[r2SCAN+rVV10] Au₄Sn (space group R3̄m, no. 166): charge-current spin polarization Pj (majority spin positive) = 0.00 %, root-mean-square Fermi speed ⟨v_F²⟩^(1/2) = 10.55 10⁵ m/s, smallest principal value of the plasma frequency tensor = 6.53 eV, product of bulk resistivity and electron mean free path = 11.1 10⁻¹⁶ Ω m², best-axis ρλ product = 10.5 10⁻¹⁶ Ω m², ρλ along the worst axis = 12.6 10⁻¹⁶ Ω m²
[DFT (r2SCAN)] Hf2WOs (space group Fm-3m): charge-current spin polarization Pj (majority spin positive) = 0.00 %, smallest principal value of the plasma frequency tensor = 6.98 eV, maximum directional plasma frequency ωp,max = 6.98 eV, product of bulk resistivity and electron mean free path = 6.8 10⁻¹⁶ Ω m², best-axis ρλ product = 6.8 10⁻¹⁶ Ω m², ρλ along the worst axis = 6.8 10⁻¹⁶ Ω m²
[r2SCAN+D4] PtTe (space group R3̄m, no. 166): charge-current spin polarization Pj (majority spin positive) = 0.00 %, root-mean-square Fermi speed ⟨v_F²⟩^(1/2) = 6.49 10⁵ m/s, ωp,a = 5.35 eV, plasma energy along the b direction = 5.35 eV, intraband plasma frequency for c-axis polarisation = 2.94 eV, smallest principal value of the plasma frequency tensor = 2.94 eV
[r2SCAN+rVV10] Ge₂OF₅ (space group C2, no. 5): charge-current spin polarization Pj (majority spin positive) = 0.00 %, root-mean-square Fermi speed ⟨v_F²⟩^(1/2) = 6.62 10⁵ m/s, smallest principal value of the plasma frequency tensor = 3.16 eV, product of bulk resistivity and electron mean free path = 26.3 10⁻¹⁶ Ω m², best-axis ρλ product = 21.2 10⁻¹⁶ Ω m², ρλ along the worst axis = 31.1 10⁻¹⁶ Ω m²
[DFT (r2SCAN)] Ta₅CN₄ (space group Amm2, no. 38): charge-current spin polarization Pj (majority spin positive) = 0.00 %, smallest principal value of the plasma frequency tensor = 2.49 eV, maximum directional plasma frequency ωp,max = 4.15 eV, product of bulk resistivity and electron mean free path = 16.6 10⁻¹⁶ Ω m², best-axis ρλ product = 11.9 10⁻¹⁶ Ω m², ρλ along the worst axis = 26.6 10⁻¹⁶ Ω m²
[DFT (r2SCAN)] HfZn2In (space group P4/mmm): charge-current spin polarization Pj (majority spin positive) = 0.00 %, smallest principal value of the plasma frequency tensor = 5.01 eV, maximum directional plasma frequency ωp,max = 5.47 eV, product of bulk resistivity and electron mean free path = 15.5 10⁻¹⁶ Ω m², best-axis ρλ product = 13.2 10⁻¹⁶ Ω m², ρλ along the worst axis = 17.1 10⁻¹⁶ Ω m²
[DFT (r2SCAN)] Sn₃Se₄ (space group R3̄m, no. 166): charge-current spin polarization Pj (majority spin positive) = 0.00 %, smallest principal value of the plasma frequency tensor = 2.81 eV, maximum directional plasma frequency ωp,max = 3.15 eV, product of bulk resistivity and electron mean free path = 29.2 10⁻¹⁶ Ω m², best-axis ρλ product = 27.2 10⁻¹⁶ Ω m², ρλ along the worst axis = 34.1 10⁻¹⁶ Ω m²
[DFT (r2SCAN)] Ga₂CN (space group P4̄m2, no. 115): charge-current spin polarization Pj (majority spin positive) = 0.00 %, smallest principal value of the plasma frequency tensor = 1.92 eV, maximum directional plasma frequency ωp,max = 5.71 eV, product of bulk resistivity and electron mean free path = 15.2 10⁻¹⁶ Ω m², best-axis ρλ product = 10.9 10⁻¹⁶ Ω m², ρλ along the worst axis = 68.8 10⁻¹⁶ Ω m²
[r2SCAN+rVV10] BiMgSe₂ (space group R3̄m, no. 166): charge-current spin polarization Pj (majority spin positive) = 0.00 %, root-mean-square Fermi speed ⟨v_F²⟩^(1/2) = 5.95 10⁵ m/s, smallest principal value of the plasma frequency tensor = 1.58 eV, product of bulk resistivity and electron mean free path = 15.4 10⁻¹⁶ Ω m², best-axis ρλ product = 10.8 10⁻¹⁶ Ω m², ρλ along the worst axis = 111.2 10⁻¹⁶ Ω m²
[DFT (r2SCAN)] LiAg₂Sb (space group Pmmn, no. 59): charge-current spin polarization Pj (majority spin positive) = 0.00 %, smallest principal value of the plasma frequency tensor = 1.68 eV, maximum directional plasma frequency ωp,max = 1.97 eV, product of bulk resistivity and electron mean free path = 100.2 10⁻¹⁶ Ω m², best-axis ρλ product = 86.0 10⁻¹⁶ Ω m², ρλ along the worst axis = 117.1 10⁻¹⁶ Ω m²
[DFT (r2SCAN)] CoAl4 (space group Cmmm): charge-current spin polarization Pj (majority spin positive) = 0.00 %, smallest principal value of the plasma frequency tensor = 3.62 eV, maximum directional plasma frequency ωp,max = 5.84 eV, product of bulk resistivity and electron mean free path = 18.5 10⁻¹⁶ Ω m², best-axis ρλ product = 13.2 10⁻¹⁶ Ω m², ρλ along the worst axis = 26.3 10⁻¹⁶ Ω m²
[DFT (r2SCAN)] BaGa₂Al₂ (space group I4/mmm, no. 139): charge-current spin polarization Pj (majority spin positive) = 0.00 %, smallest principal value of the plasma frequency tensor = 2.41 eV, maximum directional plasma frequency ωp,max = 4.21 eV, product of bulk resistivity and electron mean free path = 26.4 10⁻¹⁶ Ω m², best-axis ρλ product = 21.2 10⁻¹⁶ Ω m², ρλ along the worst axis = 52.4 10⁻¹⁶ Ω m²
[DFT (r2SCAN)] WRe₂Al (space group Fm3̄m, no. 225): charge-current spin polarization Pj (majority spin positive) = 0.00 %, smallest principal value of the plasma frequency tensor = 5.48 eV, maximum directional plasma frequency ωp,max = 5.48 eV, product of bulk resistivity and electron mean free path = 10.4 10⁻¹⁶ Ω m², best-axis ρλ product = 10.4 10⁻¹⁶ Ω m², ρλ along the worst axis = 10.4 10⁻¹⁶ Ω m²